r2SCAN meta-GGA predicts that BaIrGe3 (Cmmm) has a bulk modulus of 83 GPa.
r2SCAN meta-GGA predicts that Mg2V2O7 (magnesium pyrovanadate) (C2/c) has a bulk modulus of 59 GPa.
r2SCAN meta-GGA predicts that low-temperature LaIr2Si2 has a bulk modulus of 156 GPa.
r2SCAN meta-GGA gives Ti7WN8 (Fm-3m) a bulk modulus of 309 GPa.
r2SCAN meta-GGA predicts that Hf12O23 (Cm) has a bulk modulus of 185 GPa.
r2SCAN+rVV10 predicts that Cd2I3 (P-3m1) has a bulk modulus of 18 GPa.
r2SCAN meta-GGA gives K2Ru3CuP4 (P-4m2) a bulk modulus of 53 GPa.
r2SCAN meta-GGA gives BaMg3GeN4 (I4/m) a bulk modulus of 119 GPa.